Calculated properties

GaAlPSb (space group I212121)
functional: GGA-PBE
lowest optical phonon at the zone centre (negative if imaginary): 78.20 cm⁻¹

Ta3S4 (space group P63/m)
functional: SevenNet-l3i5 (machine-learned potential)
lowest optical phonon at the zone centre (negative if imaginary): 44.41 cm⁻¹

Ba2AgSb (space group Fm-3m)
functional: PET-OMat-S (machine-learned potential)
lowest optical phonon at the zone centre (negative if imaginary): 55.20 cm⁻¹

LiPdIn2 (space group Fm-3m)
functional: GGA-PBEsol
lowest optical phonon at the zone centre (negative if imaginary): 125.1 cm⁻¹

Cd3SSe2 (space group I-4m2)
functional: optB88-vdW
lowest optical phonon at the zone centre (negative if imaginary): 37.63 cm⁻¹

PbSnSSe (space group P4/mmm), -1% uniaxial strain along [110]
functional: LDA
lowest optical phonon at the zone centre (negative if imaginary): -93.80 cm⁻¹

MgGeN2 (space group R-3m)
functional: MACE-MPA-0+D3(BJ) (machine-learned potential)
lowest optical phonon at the zone centre (negative if imaginary): 195.0 cm⁻¹

2H-ZnS
functional: GGA-PBE
lowest optical phonon at the zone centre (negative if imaginary): 67.03 cm⁻¹

rock-salt GeC (space group Fm-3m), +1.5% biaxial strain in the (001) plane
functional: LDA
lowest optical phonon at the zone centre (negative if imaginary): -63.12 cm⁻¹

β-tin Si (space group I41/amd)
functional: PET-OMAD-S (machine-learned potential)
lowest optical phonon at the zone centre (negative if imaginary): 140.6 cm⁻¹

Li2Nb3S6Te (space group Amm2)
functional: PET-OMAD-S (machine-learned potential)
lowest optical phonon at the zone centre (negative if imaginary): 45.26 cm⁻¹

TaW (space group Cmmm), +2.4% biaxial strain in the (001) plane, other dimensions held
functional: EAM (force field)
lowest optical phonon at the zone centre (negative if imaginary): 99.59 cm⁻¹

In2FeAlO6 (space group C2/m)
functional: MACE-MPA-0 (machine-learned potential)
lowest optical phonon at the zone centre (negative if imaginary): -195.1 cm⁻¹

MgZn3S2Se2 (space group P3m1)
functional: PET-OMAD-S (machine-learned potential)
lowest optical phonon at the zone centre (negative if imaginary): 43.32 cm⁻¹

Cu4BN2Cl (space group P4/mmm)
functional: PET-OMat-S (machine-learned potential)
lowest optical phonon at the zone centre (negative if imaginary): 46.29 cm⁻¹

AgNaF2 (space group R-3m)
functional: GGA-PBEsol
lowest optical phonon at the zone centre (negative if imaginary): 81.43 cm⁻¹
mean electronic relative permittivity: 2.963
long-wavelength refractive index (mean over directions): 1.722

In3BN4 (space group Cm)
functional: LDA
lowest optical phonon at the zone centre (negative if imaginary): -459.2 cm⁻¹

Zn8S4Te3Se (space group P3m1)
functional: PET-OMat-S (machine-learned potential)
lowest optical phonon at the zone centre (negative if imaginary): 33.39 cm⁻¹

Mo2S2SeTe (space group P3m1), +3% biaxial strain in the (0001) plane
functional: PBE+D3(BJ)
lowest optical phonon at the zone centre (negative if imaginary): 32.11 cm⁻¹

Ge3Si (space group C2/m), +2% uniaxial strain along [001]
functional: r²SCAN
lowest optical phonon at the zone centre (negative if imaginary): 67.99 cm⁻¹

NaCl-type LaAs, -3.6% biaxial strain in the (001) plane
functional: LDA
lowest optical phonon at the zone centre (negative if imaginary): 96.01 cm⁻¹

orthorhombic MgSiN2 (space group Pna21), +2.4% uniaxial strain along [010]
functional: PET-OMat-S (machine-learned potential)
lowest optical phonon at the zone centre (negative if imaginary): 215.5 cm⁻¹

D022 TiAl3
functional: GGA-PBEsol
lowest optical phonon at the zone centre (negative if imaginary): 202.5 cm⁻¹

Al4PAs2Sb (space group P3m1), on the lattice of Ga4PAs2Sb
functional: GFN1-xTB (tight binding)
lowest optical phonon at the zone centre (negative if imaginary): 27.79 cm⁻¹

Ta3Nb5N8 (space group Pm)
functional: PET-OMAD-S (machine-learned potential)
lowest optical phonon at the zone centre (negative if imaginary): 148.5 cm⁻¹

Al3P2As (space group P3m1), +1.5% biaxial strain in the (10-10) plane
functional: PET-MAD-S 1.6 (machine-learned potential)
lowest optical phonon at the zone centre (negative if imaginary): 80.62 cm⁻¹

Mn6Ni2CN (space group P4/mmm)
functional: PET-OMat-S (machine-learned potential)
lowest optical phonon at the zone centre (negative if imaginary): 99.60 cm⁻¹

VMo3C2 (space group Pc)
functional: PET-OMAD-S (machine-learned potential)
lowest optical phonon at the zone centre (negative if imaginary): 141.5 cm⁻¹

CaCdZnS3 (space group P3m1)
functional: PBEsol+D3
lowest optical phonon at the zone centre (negative if imaginary): 12.15 cm⁻¹

CdHgZnTe3 (space group P3m1)
functional: r²SCAN
lowest optical phonon at the zone centre (negative if imaginary): 22.30 cm⁻¹

Zr4TiN5 (space group R-3m)
functional: PET-OMat-S (machine-learned potential)
lowest optical phonon at the zone centre (negative if imaginary): 102.5 cm⁻¹

Hf2W3N5 (space group P-6m2)
functional: PET-OMat-S (machine-learned potential)
lowest optical phonon at the zone centre (negative if imaginary): 53.82 cm⁻¹